With DFT (PBEsol), we obtain for a Σ5 (210)[001] symmetric tilt boundary in fcc Cu containing interstitial H (one H atom per 0.14 nm² of boundary, pulled along its normal at 0 K with the lateral lattice held, 30-site bicrystal 3.6 Å across at its narrowest with boundaries 12 Å apart, strain counted from the clean bicrystal's length, tension positive) (remark: not fully relaxed) a normal stress (at 15.75% strain) of 10.0 GPa, a normal stress (at 16.5% strain) of 11.6 GPa and a normal stress (at 30% strain) of 11.9 GPa.